DFT results

[DFT-PBEsol] CdHgZn6Te8 (Cm), neutral Te vacancy (site 2 of 8), 32-atom cell, from the pure elements: formation energy E_f = 2.9 eV
[DFT-PBEsol] LuCu2Si2 (I4/mmm), neutral Si vacancy, 25-atom cell: electronic DOS in a window of about ±0.4 eV centered on the Fermi energy = 0.298 states/eV per atom
[DFT-HSE06] (100) AlInS2 surface (C2), 10.0 Å thin film: calculated bandgap = 1.9 eV
[DFT (LDA)] Ba5SnS6 (C2/m), (010) surface, 19.9 Å film: electron affinity χ = 1.5 eV
[DFT-HSE06] Co8Ti3Sc (R3m) (remark: doubtful: it includes the strain energy of another functional's geometry): formation enthalpy = 0.3 eV per atom
[DFT-r2SCAN] WTaSSe3 (Cm), phosphorus-for-selenium substitution (site 1 of 6), 1 of 12 replaced (remark: doubtful: it includes the strain energy of another functional's geometry): substitution energy = 1.5 eV
[PET-OMat-S (machine-learned potential)] (10-10) Sn3Pt2Sc3 surface (P-62m), 6.4 Å thin film: surface energy σ = 1.3 J/m^2
[DFT-HSE06] (10-10) Al2La3Mg surface (P-3m1), 9.3 Å thin film: electronic DOS in a window of about ±0.2 eV centered on the Fermi energy = 0.662 states/eV per atom
[r²SCAN+rVV10] (110) NiSc2Mg surface (P4/mmm), 4.5 Å thin film: electronic DOS in a window of about ±0.2 eV centered on the Fermi energy = 0.953 states/eV per atom
[SevenNet-0 (machine-learned potential)] (110) VTiO4 surface (C2221), 13.8 Å thin film: surface energy σ = 0.6 J/m^2
[TPSSh] ZrO2 (P42/nmc), Na substituting for Zr, 1 in 8: calculated largest energy gap near the Fermi level = 3.760 eV, calculated electronic gap between occupied and empty levels = 0.000 eV, M_tot per cell = 3 μB, maximum local spin moment = 0.299 μB; vs observed: undoped ZrO2 (tetragonal, P42/nmc): band gap 5.8 eV
[DFT-r2SCAN] ZnIr2Sr (R-3m), neutral iridium-site vacancy, calculated in a cell of 32 atoms: electronic DOS in a window of about ±0.4 eV centered on the Fermi energy = 0.617 states/eV per atom
[DSH] RhKRb2Cl6 (P-3m1), neutral rhodium self-interstitial, calculated in a cell of 30 atoms: M_tot per cell = 1 μB, maximum local spin moment = 0.508 μB
[r²SCAN+SOC] (11-20) Au2SbTe surface (R-3m), 4.0 Å thin film: vacuum work function = 4.7 eV
[DFT-r2SCAN] (100) BiSrLi surface (Pnma), 8.1 Å thin film (remark: doubtful: the cells may differ in a second way, such as a distortion that only some of them made, so their differences needn't come from the stated change): calculated minimum direct band gap = 0.693 eV
[DFT-r2SCAN] AlScYMg (F-43m), neutral magnesium-site vacancy, pure-element reservoirs, 32-atom supercell: formation energy E_f = 0.8 eV
[r²SCAN+SOC] (10-10) GaAuPd2Sc4 surface (R-3m), 5.4 Å thin film: vacuum work function = 3.4 eV
[DFT-PBEsol] PdRb2F5 (P4/mmm): electronic DOS in a window of about ±0.4 eV centered on the Fermi energy = 0.081 states/eV per atom
[HSE12+SOC] SnS (P4/m): calculated largest energy gap near the Fermi level = 0.946 eV, calculated electronic gap between occupied and empty levels = 0.946 eV; vs observed: SnS (orthorhombic, Pnma): band gap 1.11 eV (single crystal, 77 K, indirect, optical absorption)
[DFT-r2SCAN] Pb4S2SeTe (P-1), I substituting for Te, 1 in 4: substitution energy = 0.2 eV
[DFT-PBEsol] Zr3HfO8 (I-42m), neutral lithium interstitial, calculated in a cell of 24 atoms: M_tot per cell = 0.999 μB, maximum local spin moment = 0.135 μB
[SG4] HfLa2MgO6, (11-20) film, thickness t ≈ 11 Å: electron affinity χ = 1.8 eV
[DFT-r2SCAN] (010) Sn5Ag surface (Cmmm), 14.7 Å thin film: surface energy σ = 0.2 J/m^2
[DFT-r2SCAN] (110) Hg2Ba surface (Imma), 10.8 Å thin film: average nearest-neighbor distance = 3.165 angstrom, separation of the film's two opposite outermost atomic planes = 10.09 angstrom, shortest interatomic contact = 2.986 angstrom